Calculated properties

Hf3Ag2 in I4/mmm
functional: GGA-PBEsol
calculated energy band gap: 0.00 eV

In4Rh3La in Im-3m, cubic
functional: HSE
calculated energy band gap: 0.00 eV

PdPt2LaSi2 in P-3m1, trigonal, (11-20) surface, 10.5 Å thick film
functional: HSE
calculated energy band gap: 0.00 eV

GaInAl2TeSe3 in Pm, monoclinic
functional: HSE06+D3(BJ)
calculated energy band gap: 1.46 eV

ZnCaSbH in R3m, rhombohedral, (11-20) surface, 6.4 Å thick film
functional: HSE
calculated energy band gap: 1.57 eV

Ag5Zr in P4/mmm, tetragonal, (110) surface, 8.3 Å thick film
functional: HSE
calculated energy band gap: 0.00 eV

orthorhombic TiCaO3 in Pnma, orthorhombic, (001) surface, 10.7 Å thick film
functional: GGA-PBEsol
calculated energy band gap: 2.71 eV
observed: bulk TiCaO3 (Pnma): band gap = 3.5 eV (approximate value)

AgK2Br5 in I4mm, tetragonal
functional: evGW0@PBEsol
calculated energy band gap: 1.02 eV

Ga2Au2HfLa in P-6m2, hexagonal, (11-20) surface, 6.7 Å thick film
functional: HSE12s
calculated energy band gap: 0.00 eV

OsCs2O2Cl4 in I4/mmm, tetragonal
functional: r²SCAN
calculated energy band gap: 1.97 eV

Zn2Au4YMg in R-3m, rhombohedral, (11-20) surface, 11.2 Å thick film
functional: HSE
calculated energy band gap: 0.00 eV

KGeTe3 in P-1, triclinic
functional: HSEsol+SOC
calculated energy band gap: 1.29 eV